DFT results

1. bare Au(111) substrate, ordered monolayer of the carboxylic acid C9H18O2 (R-COOH → RCOO* + ½ H2, R = octyl), packing density 4.58 molecules/nm², 1 per supercell: optB88-vdW on rev-vdW-DF2 geometries (remark: not checked against measurements; noisy by about 0.05 eV; without the herringbone reconstruction) φ (uncoated substrate) 5.46 eV
2. bare Cu(111) substrate, ordered monolayer of the thiol C6H5F9S (R-SH → RS* + ½ H2, R = 1H,1H,2H,2H-perfluorohexyl), packing density 2.6 molecules/nm², 1 per supercell: r2SCAN+rVV10 on rev-vdW-DF2 geometries (remark: not checked against measurements) φ (uncoated substrate) 4.97 eV